r²SCAN gives AlGa<sub>2</sub>Pd<sub>2</sub> [P-3m1] a ΔH<sub>f</sub> of -0.64 eV per atom.
r²SCAN gives AlW<sub>4</sub>NbN<sub>6</sub> [P3m1] a ΔH<sub>f</sub> of -0.43 eV per atom.
HSE predicts that Y3RhPd2Ga3 [P-62m] has a ΔH<sub>f</sub> of -1.03 eV per atom.
PET-OMat-S (machine-learned potential) gives Ag4In4Te3Se5 [P1] a ΔH<sub>f</sub> of -0.37 eV per atom.
OFR2 predicts that GaIr<sub>2</sub>YSi [P4/nmm] (remark: doubtful: it includes the strain energy of another functional's geometry) has a ΔH<sub>f</sub> of -0.99 eV per atom.
vdW-DF-cx gives PtTi<sub>2</sub>Zr<sub>3</sub> [Cmmm] (remark: doubtful: it includes the strain energy of another functional's geometry) a ΔH<sub>f</sub> of -0.34 eV per atom.
r²SCAN gives Sn<sub>2</sub>NbS<sub>6</sub> [P-31m] (remark: doubtful: it includes the strain energy of another functional's geometry) a ΔH<sub>f</sub> of -0.68 eV per atom.
HSE gives RuLaBa<sub>2</sub>O<sub>6</sub> [Fm-3m] (remark: not the ground state; doubtful: it includes the strain energy of another functional's geometry) a ΔH<sub>f</sub> of -2.46 eV per atom.
HSE06+D3(BJ) gives a free-standing 2D crystal of SnTaS<sub>4</sub> [C2/m] (1L nanosheet) (remark: doubtful: it includes the strain energy of another functional's geometry) a ΔH<sub>f</sub> of -0.69 eV per atom.
HSE predicts that PtCo<sub>2</sub>Mo [I-4m2] (remark: doubtful: it includes the strain energy of another functional's geometry) has a ΔH<sub>f</sub> of -0.15 eV per atom.
r²SCAN predicts that SrLi<sub>4</sub>As<sub>2</sub> [R-3m] has a ΔH<sub>f</sub> of -1.01 eV per atom.
optB88-vdW predicts that AgHf<sub>2</sub>S<sub>4</sub> [Fd-3m] (remark: doubtful: it includes the strain energy of another functional's geometry) has a ΔH<sub>f</sub> of -1.50 eV per atom.
r2SCAN-L predicts that NiCoSi [Pnma] (remark: doubtful: it includes the strain energy of another functional's geometry) has a ΔH<sub>f</sub> of -0.38 eV per atom.
HSE predicts that PdV<sub>2</sub>Ta<sub>6</sub> [Immm] has a ΔH<sub>f</sub> of -0.12 eV per atom.
GGA-PBEsol gives Ga<sub>4</sub>Ag<sub>3</sub>CuPt<sub>8</sub> [Immm] a ΔH<sub>f</sub> of -0.37 eV per atom.
GGA-PBEsol predicts that Ni<sub>2</sub>CoMo<sub>3</sub>Si<sub>3</sub> [Imm2] has a ΔH<sub>f</sub> of -0.02 eV per atom.
r2SCAN+D3(BJ) predicts that ZnRh<sub>2</sub>La<sub>2</sub> [C2/c] has a ΔH<sub>f</sub> of -0.71 eV per atom.
optB88-vdW gives Sn<sub>2</sub>Pt<sub>3</sub>SeS<sub>9</sub> [Cm] (remark: doubtful: it includes the strain energy of another functional's geometry) a ΔH<sub>f</sub> of -0.54 eV per atom.
PET-MAD-S 1.6 (machine-learned potential) gives ordered YPt<sub>2</sub>In<sub>0.5</sub>Al<sub>0.5</sub> [P-3m1] a ΔH<sub>f</sub> of -1.16 eV per atom.
r²SCAN gives Hf3PtS8 [P2/m] (remark: doubtful: it includes the strain energy of another functional's geometry) a ΔH<sub>f</sub> of -1.45 eV per atom.
HSE predicts that AlGa<sub>4</sub>N<sub>2</sub>P<sub>3</sub> [R3m] (remark: doubtful: it includes the strain energy of another functional's geometry) has a ΔH<sub>f</sub> of -0.33 eV per atom.
PET-MAD-S 1.6 (machine-learned potential) predicts that SnAg<sub>4</sub> [I4/m] has a ΔH<sub>f</sub> of 0.03 eV per atom.
GGA-PBEsol gives AlPdPtMg [F-43m] a ΔH<sub>f</sub> of -0.89 eV per atom.
GGA-PBEsol gives Zn<sub>5</sub>Pt<sub>6</sub>Mn [Cmmm] (remark: not the ground state) a ΔH<sub>f</sub> of -0.53 eV per atom.
r²SCAN predicts that Ga<sub>2</sub>AlSi<sub>3</sub>P<sub>3</sub> [Cm] has a ΔH<sub>f</sub> of -0.36 eV per atom.
MACE-MPA-0 (machine-learned potential) predicts that Li2TlI2Cl [I-42m] has a ΔH<sub>f</sub> of -1.28 eV per atom.
GGA-PBEsol predicts that AgAuS<sub>4</sub> [P2/c] (remark: doubtful: it relaxed to a cell whose proportions differ from the given one's by over 8%) has a ΔH<sub>f</sub> of -0.05 eV per atom.
TM gives ordered Mg<sub>0.2</sub>Cd<sub>0.8</sub>S<sub>0.6</sub>Te<sub>0.4</sub> [I-4m2] (remark: doubtful: it includes the strain energy of another functional's geometry) a ΔH<sub>f</sub> of -0.57 eV per atom.
GGA-PBEsol gives Cs<sub>5</sub>H<sub>4</sub>Br [C2/m] a ΔH<sub>f</sub> of -0.53 eV per atom.
OFR2 predicts that Cu<sub>5</sub>Co<sub>3</sub>Ru<sub>2</sub> [P-6m2] (remark: doubtful: it includes the strain energy of another functional's geometry) has a ΔH<sub>f</sub> of 0.12 eV per atom.
SevenNet-l3i5 (machine-learned potential) predicts that Sc2AsPO8 [Amm2] has a ΔH<sub>f</sub> of -2.53 eV per atom.
PET-OMAD-S (machine-learned potential) predicts that WV<sub>2</sub>Si<sub>2</sub> [P4/mbm] has a ΔH<sub>f</sub> of -0.45 eV per atom.